DFT-PBEsol run on ordered Na0.75Li1.25Te (P-43m) finished: bulk modulus = 24 GPa
DFT-PBEsol run on Fe2Co3Ni (C2/m) finished: bulk modulus = 224 GPa
DFT-PBEsol run on Pt2ZrGe3 (Pm) finished: bulk modulus = 112 GPa
BLYP run on La2MgSr (Fm-3m) finished: bulk modulus = 26 GPa
DFT-PBEsol run on PbIn2Br2I2 (C2/m) finished: bulk modulus = 17 GPa
DFT-PBEsol run on HfPdAgSi2 (I-4m2) finished: bulk modulus = 163 GPa
rVV10 run on Hg4C4PN7 (P1) finished: bulk modulus = 27 GPa
hybrid DFT (HSE06) run on Pt2AgGa2 (P-3m1) finished: bulk modulus = 141 GPa
PET-OMat-S (machine-learned potential) run on ScHfZnGa (P4mm) finished: bulk modulus = 92 GPa
DFT-PBEsol run on NiMoTiHf (P4mm) finished: bulk modulus = 169 GPa
MACE-MPA-0 (machine-learned potential) run on BiSbGeO5 (Cm) finished: bulk modulus = 46 GPa
DFT-PBEsol run on Rb2HgGeSe4 (I-42m) finished: bulk modulus = 22 GPa
DFT-PBEsol run on MgCdHg2Se4 (I-42m) finished: bulk modulus = 50 GPa
PET-OMat-S (machine-learned potential) run on GaAlNP (Cc) finished: bulk modulus = 115 GPa
DFT-PBEsol run on Ga3NPAs (Imm2) finished: bulk modulus = 97 GPa
DFT-PBEsol run on Al2Ga3InP6 (C222) finished: bulk modulus = 82 GPa
PET-OMAD-S (machine-learned potential) run on InIrRuHf (F-43m) finished: bulk modulus = 204 GPa
hybrid DFT (HSE06) run on SnCuRhHf (F-43m) finished: bulk modulus = 166 GPa
SevenNet-l3i5 (machine-learned potential) run on Al4NiTi (Amm2) finished: bulk modulus = 120 GPa
DFT-PBEsol run on Cd2MgSeTe2 (Cm) finished: bulk modulus = 43 GPa
DFT-PBEsol run on NiZrSi (P63mc) finished: bulk modulus = 168 GPa
PET-OMat-S (machine-learned potential) run on Nb2TaCN2 (Amm2) finished: bulk modulus = 305 GPa
GFN1-xTB (tight binding) run on AuNb7 (P4/mmm) finished: bulk modulus = 115 GPa
hybrid DFT (HSE06) run on ZnYMgGe2 (P3m1) finished: bulk modulus = 66 GPa